First-principles data

Sr₃Pd₇Ag₂ (#12), Au_Ag center, 1 in 6 | DFT (r2SCAN) | density of electronic states g(E) within roughly 0.4 eV on either side of the Fermi level: 0.379 states/eV per atom
Hf₃CoSi₃ (#12), As_Si center (next to 3 Co, 5 Hf and 1 Si), 1 in 18 | DFT-PBEsol | density of electronic states g(E) within roughly 0.4 eV on either side of the Fermi level: 0.505 states/eV per atom
Sc2Rh4Cu2B (I4/mmm), Ga substituting for B, 1 in 4 | hybrid DFT (HSE06) | density of electronic states g(E) within roughly 0.4 eV on either side of the Fermi level: 0.200 states/eV per atom
A-site-ordered perovskite CaMn₃V₄O₁₂, S_O center, 1 in 24 | r²SCAN+rVV10 | density of electronic states g(E) within roughly 0.4 eV on either side of the Fermi level: 0.282 states/eV per atom | spin polarisation in the vicinity of the Fermi level: 99.86 % | total spin moment per cell: 38 Bohr magnetons | largest single-site spin moment (m_max): 3.870 Bohr magnetons
Ba₂Mg₆Ge₃ (#157) | DFT (r2SCAN) | density of electronic states g(E) within roughly 0.4 eV on either side of the Fermi level: 0.357 states/eV per atom
Ir₃Cu₄Al₃ (#2), Ag_Cu center (next to 4 Al, 4 Cu and 3 Ir), 1 in 12 | optB88-vdW | density of electronic states g(E) within roughly 0.4 eV on either side of the Fermi level: 0.445 states/eV per atom
Mg₇YZn₅ (#5), Cd_Zn center (12-fold site), 1 in 10 | DFT (LDA) | density of electronic states g(E) within roughly 0.4 eV on either side of the Fermi level: 0.337 states/eV per atom
La₃PSe₂ (#164), v_Se⁰ center, 24-atom cell | vdW-DF2 | density of electronic states g(E) within roughly 0.4 eV on either side of the Fermi level: 0.773 states/eV per atom
In₂TeSe (#166) | r²SCAN-L | density of electronic states g(E) within roughly 0.4 eV on either side of the Fermi level: 0.482 states/eV per atom
Y₅Ga₂Sn (#69), v_Sn⁰ center, 32-atom cell | r²SCAN+SOC | density of electronic states g(E) within roughly 0.4 eV on either side of the Fermi level: 0.964 states/eV per atom
In₅S₈ (#119), Sᵢ⁰ center, 26-atom cell | DFT-PBEsol | density of electronic states g(E) within roughly 0.4 eV on either side of the Fermi level: 0.080 states/eV per atom
Mn2Co5Ni (I4/mmm) | r²SCAN+rVV10 | density of electronic states g(E) within roughly 0.4 eV on either side of the Fermi level: 0.835 states/eV per atom | spin polarisation in the vicinity of the Fermi level: -55.13 % | largest single-site spin moment (m_max): 3.492 Bohr magnetons
Sc₄PtZn₂Ga (#166), Zn_Sc⁰ center (8-fold site), 32-atom cell | DFT (r2SCAN) | density of electronic states g(E) within roughly 0.4 eV on either side of the Fermi level: 0.522 states/eV per atom
Hf₃TiS₄ (#42) | DFT-PBEsol | density of electronic states g(E) within roughly 0.4 eV on either side of the Fermi level: 0.175 states/eV per atom | alloy formation enthalpy from the P-6m2 parent compounds TiS and HfS: 11.96 meV per atom
Y₂CoNiB₂N₂ (#115) | optB86b-vdW | density of electronic states g(E) within roughly 0.4 eV on either side of the Fermi level: 0.324 states/eV per atom
IrO₂ (#136) | DFT (r2SCAN) | density of electronic states g(E) within roughly 0.4 eV on either side of the Fermi level: 0.466 states/eV per atom
Ti₄N₂PSb (#187) | optB88-vdW | density of electronic states g(E) within roughly 0.4 eV on either side of the Fermi level: 0.551 states/eV per atom
Ta₄BiS₇ (#12), close pair | rVV10 | density of electronic states g(E) within roughly 0.4 eV on either side of the Fermi level: 0.528 states/eV per atom
WMn₄Ru (#216), Ti_W center, 1 in 4 | DFT-PBEsol (remark: doubtful: the average over energy may be far from the value at the Fermi level itself, and can even change the other way) | density of electronic states g(E) within roughly 0.4 eV on either side of the Fermi level: 1.151 states/eV per atom
Ca₂Pd₂Si (#43) | MS1 | density of electronic states g(E) within roughly 0.4 eV on either side of the Fermi level: 0.377 states/eV per atom
Hf₅AlSn₂ (#15), v_Hf⁰ center (15-fold site), 32-atom cell | hybrid DFT (HSE06) | density of electronic states g(E) within roughly 0.4 eV on either side of the Fermi level: 0.602 states/eV per atom
Pd₂Pt₅Au₃Ag (#8) | DFT (LDA) | density of electronic states g(E) within roughly 0.4 eV on either side of the Fermi level: 1.139 states/eV per atom
Mn₂Co₃Ga (#164), Mn_Co⁰ center (next to 3 Ga and 5 Mn), 36-atom cell | DFT (r2SCAN) | density of electronic states g(E) within roughly 0.4 eV on either side of the Fermi level: 0.763 states/eV per atom | spin polarisation in the vicinity of the Fermi level: 24.09 % | total spin moment per cell: 54.19 Bohr magnetons | largest single-site spin moment (m_max): 3.369 Bohr magnetons
Ba₂NiO₄ (#139) | DFT-PBEsol | density of electronic states g(E) within roughly 0.4 eV on either side of the Fermi level: 0.989 states/eV per atom
Ca₄FeMn₂C₅ (#12) | DFT (r2SCAN) | density of electronic states g(E) within roughly 0.4 eV on either side of the Fermi level: 0.409 states/eV per atom | spin polarisation in the vicinity of the Fermi level: -58.83 % | largest single-site spin moment (m_max): 3.087 Bohr magnetons
Ir3Pt (C2/m), Ni substituting for Pt, 1 in 9 | DFT-PBEsol | density of electronic states g(E) within roughly 0.4 eV on either side of the Fermi level: 1.091 states/eV per atom
HfGa₇ (#225), Sn_Ga center (next to 12 Ga), 1 in 28 | hybrid DFT (HSE06) | density of electronic states g(E) within roughly 0.4 eV on either side of the Fermi level: 0.388 states/eV per atom
Ni5CuGe2 (Pbam) | r²SCAN+SOC | density of electronic states g(E) within roughly 0.4 eV on either side of the Fermi level: 0.494 states/eV per atom
TaNb₇As₂P₆ (#8) | r²SCAN+SOC | density of electronic states g(E) within roughly 0.4 eV on either side of the Fermi level: 0.224 states/eV per atom
La2In3Al (Fmmm) | DFT-PBEsol | density of electronic states g(E) within roughly 0.4 eV on either side of the Fermi level: 0.594 states/eV per atom
Ca₃Ga₂Ge₄ (#12) | optPBE-vdW | density of electronic states g(E) within roughly 0.4 eV on either side of the Fermi level: 0.207 states/eV per atom
Mo3B2 (P4/mbm), Rh substituting for Mo (6-fold site), 1 in 18 | SG4 | density of electronic states g(E) within roughly 0.4 eV on either side of the Fermi level: 0.520 states/eV per atom